compound; system; method; remark; result
near-interface Si vacancy, ZrO2/SiO2 on (001) Si; in Si, 7.2 Å from interface 1 (upper Si(001) face in contact with SiO2), site coordinated by 4 Si; HSE06; "one site in one model; a nearby site is lower; a lower state of another sort isn't counted; the defect moves or rebonds away from this site; not converged with the cell's size; this method missed its lab check"; U_eff = E(q+1) + E(q−1) − 2E(q) at q = -1 0.42 eV
the aqueous cleavage of the Si-N bond of Si(NH2)3-NH2 (a cluster model of silicon nitride) by acid hydrolysis with H3O⁺; 2 further explicit waters, etchant at 1 mol/L, associative path; LC-ωPBE-D3(BJ)/SMD//B3LYP-D4; this method missed its lab check; ΔG_PC relative to isolated reactants (T = 25 °C) -156.0 kJ mol⁻¹
SiH2I2 adsorbed on Si-terminated PtSi(011) (axes b < a < c) precovered with 5.1 F per nm²; 1.58 nm² cell; optB88-vdW//rev-vdW-DF2; "the same calculation in rev-vdW-DF2 missed its lab check on clean surfaces; it may split as it lands; it binds differently on the clean surface"; ΔE_ads relative to the clean surface (positive = weaker adsorption) 0.08 eV
In-Ga-Zn oxide (amorphous, 1:1:2 metal atomic ratio); "Zn atom (neighbours O at 1.92, 1.96, 2.06 and 2.09 Å; nearest metal Zn at 2.95 Å; 2.49 Å from the defect) at interstitial H (charge +1; as a hydroxyl; nearest metals Zn at 2.4 Å, Zn at 2.4 Å, Zn at 2.5 Å, In at 2.7 Å and Zn at 2.8 Å)"; r²SCAN ΔSCF; "not checked against measurements; a learned potential made the glass; includes a lasting rearrangement of the glass; without the cell's charged background, about 0.2 eV higher per unit of positive charge"; Zn 2p XPS binding energy shift vs. the mean over Zn atoms in the defect-free film 0.09 eV
H3PO4-mediated Sn–O bond scission in the SnO2 model cluster Sn(OH)3-OSn(OH)3 in water; no additional explicit waters, 1 M etchant, path with the incoming group binding the metal first; ωB97M-V/SMD//B3LYP-D4; "this method missed its lab check; includes the metal's uptake of water; the metal may hold too few waters; forms with a further bridge, which can be much lower, were left out"; "free energy of intermediate 3 with respect to the isolated reactants at 25 °C (bond not yet cleaved, metal bearing a new group other than water) -32.6 kJ mol⁻¹; ΔG_PC relative to isolated reactants (T = 25 °C) -11.8 kJ mol⁻¹"
In-Ga-O in the amorphous phase (In:Ga at. ratio 1:1); "O atom (bonded to 2 In and 1 Ga; 3.58 Å from the defect) at an O vacancy (charge +2; the missing O was bonded to 2 In and 1 Ga; nearest metals In at 2.1 Å, In at 2.7 Å, Ga at 3.0 Å, Ga at 3.0 Å and Ga at 3.2 Å)"; HSE06 on r²SCAN geometries; "such values missed their lab check; a learned potential made the glass; includes a lasting rearrangement of the glass"; nuclear quadrupole coupling constant C_Q of ¹⁷O 5.98 MHz
zincblende CdTe; Ta_Cd; DD-RSH-CAM; -; "nearest-neighbour Ta–Te distance, charge state +3 2.61 Å; Ta off-site displacement, q = +3 0.05 Å; nearest-neighbour Ta–Te distance, charge state +2 2.68 Å; Ta off-site displacement, q = +2 0.04 Å; nearest-neighbour Ta–Te distance, charge state +1 2.72 Å; Ta off-site displacement, q = +1 0.05 Å"
Y-doped antipolar orthorhombic Pbca HfO2 with 12.5% Y on the cation sites and 3.12% charge-compensating O vacancies on the O sites; on a (111) polar-phase template at +2% epitaxial strain, in its own energetically favored orientation, one Hf28Y4O62 quasirandom configuration; LDA; not checked against measurements; "shortest cell edge in the pseudocubic setting 5.045 Å; pseudocubic lattice parameter b_pc, with a_pc ≤ b_pc ≤ c_pc 5.101 Å; largest pseudocubic lattice parameter 5.207 Å"